DFT results

* hexagonal La$_2$O$_3$ with a bare (0001) surface, surface O atom (bonded to 4 La; 1.0 Å below the adsorbate-free surface's top heavy atom) beside reacted acetylacetone (enol) (split into C5H7O2 (on La) and H (on O)), surface concentration Γ = 0.83 nm⁻²: r²SCAN ΔSCF on r²SCAN+rVV10 geometries (remark: its lab check passed, but had no case like this; the substrate's O line converged slowly; other products may be lower) initial-state part of the O 1s shift (relative to the substrate's own line) -0.27 eV
* ZnO(0001) (wurtzite, hydroxylated, 5.6 bridging OH/nm²), surface O atom (bonded to H and 2 Zn; accepting an H bond from O; 0.1 Å above the adsorbate-free surface's top heavy atom; one of 2 alike) beside intact adsorbed HfCp(NMe2)3, surface concentration Γ = 0.92 nm⁻²: r²SCAN ΔSCF on r²SCAN+rVV10 geometries (remark: its lab check passed, but had no case like this; the slab has an unscreened polarization field; partly dissociated, with a bond stretched by over 18%; the slab's own field lowers the top's lines by roughly 0.2 eV against the substrate's; a bond of the surface opens) initial-state part of the O 1s shift (relative to the substrate's own line) 0.15 eV
* beta-Ga$_2$O$_3$ (C2/m, No. 12), Li–Li defect pair (Li$_\text{Ga}$–Li$_\text{Ga}$), charge 0, on the Ga site with 4 O at 1.84 to 1.87 Å, atom: O with 1 O at 1.50 Å, 2 Ga at 1.96 to 2.14 Å and 1 Li at 2.05 Å, 2.1 Å from the defect: r²SCAN ΔSCF (remark: such values missed their lab check) initial-state part of the O 1s shift (relative to the same site in the perfect crystal) 2.55 eV
* ZrSiO$_4$ (I4$_1$/amd, No. 141), oxygen–zirconium divacancy (V$_\text{O}$–V$_\text{Zr}$), charge 0, atom: O with 1 O at 1.49 Å and 1 Si at 1.70 Å, 1.9 Å from the defect: r²SCAN ΔSCF (remark: such values missed their lab check) initial-state part of the O 1s shift (relative to the perfect crystal) 2.01 eV
* α-cristobalite SiO2(101) with 4.9 single silanols per nm², surface O atom (bonded to Si, and to In of the adsorbate; 0.4 Å below the adsorbate-free surface's top heavy atom) beside the adsorbed product of the step O-InCl2* + Sb(SiMe3)3 → O-InCl(Sb(SiMe3)2)* + SiMe3Cl (earlier: InCl3 monomer binds at O-H and loses Cl as HCl), coverage 0.61 per nm²: r²SCAN ΔSCF on r²SCAN+rVV10 geometries (remark: its lab check passed, but had no case like this; the product may have lower forms) initial-state part of the O 1s shift (relative to the substrate's own line) -1.05 eV
* amorphous ZrO$_2$ on an amorphous Al$_2$O$_3$ substrate, O atom (bonded to 4 Zr at 2.11 to 2.36 Å; 2.2 Å from the defect's centre; 5.9 Å into the amorphous ZrO2 from the interface) at an O vacancy (charge +1; spin moment 1 μB; 5.6 Å into the amorphous ZrO2 from the interface) in a stack: PBEsol ΔSCF on HSE06 geometries (remark: atoms' shifts narrowly missed their lab check; one small model of the interface; includes a wider rearrangement of the stack) initial-state part of the O 1s shift (relative to the same atom without the defect) 0.27 eV, final-state (screening) part of the O 1s shift (relative to the same atom without the defect) -0.16 eV